We ran DFT (r2SCAN) on Mg2HfInB4 (P-6m2) and found that its magnetic moment is 0.00 μ_B/atom.

When Cd3GeO5 (P21) is calculated with DFT (r2SCAN), the magnetic moment is 0.00 μ_B/atom.

When ScFe2SiC (Cmcm, no. 63) is calculated with DFT (r2SCAN), the magnetic moment is 0.00 μ_B/atom.

When delta-MoN (P63mc, no. 186) is calculated with DFT (r2SCAN), the magnetic moment is 0.00 μ_B/atom.